Simulation summary

Crystal & Space group & Case & Method & Result \\
\hline
Cu5Pt3 & Cmmm, #65 & cadmium at the copper position (Cd(Cu)) (site 1 of 3), 1 in 20 & EV93 & density of states within about 0.4 eV of the Fermi energy 0.649 states/eV per atom \\
Al2VTi3C2 & P-3m1, #164 & phosphorus at the carbon position (P(C)) (site 3 of 3), 8.33% P & HSE & density of states within about 0.4 eV of the Fermi energy 0.336 states/eV per atom \\
AlCuPdRh & F-43m, #216 & neutral rhodium monovacancy (V(Rh)), 32-atom cell & HSE & density of states within about 0.4 eV of the Fermi energy 0.190 states/eV per atom \\
Pd17CdTe12 & Amm2, #38 & - & HSE12s & density of states within about 0.4 eV of the Fermi energy 0.400 states/eV per atom \\
Al2Ti8C3N3 & P-3m1, #164 & - & GGA-PBEsol & density of states within about 0.4 eV of the Fermi energy 0.319 states/eV per atom \\
ordered PtS0.2Se1.8 & P3m1, #156 & neutral selenium monovacancy (V(Se)) (site 2 of 9), 60-atom cell & HSE06+D3(BJ) & density of states within about 0.4 eV of the Fermi energy 0.156 states/eV per atom \\
Co3VSi5 & I-4m2, #119 & nickel at the cobalt position (Ni(Co)) (next to 8 Si), 1 in 12 & DFT-LDA & density of states within about 0.4 eV of the Fermi energy 0.339 states/eV per atom \\
Al12RhRu & Amm2, #38 & - & vdW-DF-C09 & density of states within about 0.4 eV of the Fermi energy 0.325 states/eV per atom \\
CrMoB & P4/nbm & - & HSE & density of states within about 0.4 eV of the Fermi energy 0.514 states/eV per atom \\
Sr2AgCu3P4 & P-4m2 & neutral Ag interstitial, 30-atom cell & DFT-LDA & density of states within about 0.4 eV of the Fermi energy 0.322 states/eV per atom \\
GaAu4La2Si3 & P-4m2, #115 & neutral lanthanum monovacancy (V(La)), 30-atom cell & GGA-PBEsol & density of states within about 0.4 eV of the Fermi energy 0.407 states/eV per atom \\
Ta4CoP & P4/mcc & Te substituting for P, 1 in 4 & GGA-PBEsol & density of states within about 0.4 eV of the Fermi energy 0.699 states/eV per atom \\
LaRuIrP2 & P4/nmm & neutral Ru vacancy, 30-atom cell & r²SCAN & density of states within about 0.4 eV of the Fermi energy 0.406 states/eV per atom \\
NiErC2 & Amm2, #38 & - & GGA-PBEsol & density of states within about 0.4 eV of the Fermi energy 1.268 states/eV per atom; spin polarization near E_F -81.38 %; maximum spin magnetic moment on a single atom 2.574 μB \\
B2 IrAl & Pm-3m & Bi substituting for Al, 1 in 16 & r²SCAN & density of states within about 0.4 eV of the Fermi energy 0.501 states/eV per atom \\
PdRh2MgB & P4/mmm, #123 & neutral magnesium antisite on the rhodium site (Mg(Rh)), 30-atom cell & r²SCAN+SOC & density of states within about 0.4 eV of the Fermi energy 0.564 states/eV per atom \\